Computed values

Crystal & Space group & Case & Method & Remark & Isotropic component of the ⁹¹Zr hyperfine tensor [MHz] \\
\hline
monoclinic zirconia & P2₁/c & (Cl_O–Si_Zr) defect complex, charge 0, spin 1/2, on the O site with 3 Zr at a mean 2.09 Å, about C1 symmetry, nucleus: Zr with 7 O at 2.05 to 2.31 Å, 3.3 Å from the atom with the most spin & r2SCAN on HSE06 geometries & hardly checked against measurements for such a metal; this charge is never the stable one; much of the isotropic part may be the PAW potential's error; the isotropic part is numerically unsure by about 3 MHz; the orbital term is left out, and may be large; the isotropic part lacks core polarization; in a test radical the isotropic part was over 25% off the all-electron value & 9.13 \\